First-principles data

According to ωB97X-D3(BJ), gaseous Si(iPr)F3⁻ (doublet, anion of: trifluoro(isopropyl)silane) (remark: the ion is at best metastable) has a largest F-Si-F angle of 163 degrees. At the ωB97X-D3(BJ) level, gaseous SiCpF3⁺ (doublet, cation of: (cyclopentadienyl)trifluorosilane) shows a largest F-Si-F angle of 112 degrees. At the ωB97X-D3(BJ) level, gaseous SiEtF3⁻ (doublet, anion of: ethyltrifluorosilane) (remark: the ion is at best metastable) shows a largest F-Si-F angle of 163 degrees. At the ωB97X-D3(BJ) level, gaseous Si(CH2tBu)F3⁻ (doublet, anion of: trifluoro(neopentyl)silane) (remark: the ion is at best metastable) shows a largest F-Si-F angle of 163 degrees.